Computed values

PdCo₃Fe₄ (I4₁/amd, #141), (110) face, 4.1 Å film by EAM (force field) => surface energy 1.7 J/m^2
VTi₂Se₆ (C2/m, #12), freestanding sheet, 2 layers by HSE06+D3(BJ) (remark: doubtful) => electron work function 6.0 eV
Y5ZrSb6 (C2/m), (010) surface, 6.4 Å film by rev-vdW-DF2 => electron work function 3.7 eV
ScGeTe₃ (P2₁/m, #11) by DFT-HSE06 (remark: doubtful: it includes the strain energy of another functional's geometry) => E_form -0.7 eV per atom